At the HSE12s level, FeCoPd4Ni10 in C2/m shows a net spin moment of 0.98 μ_B/atom.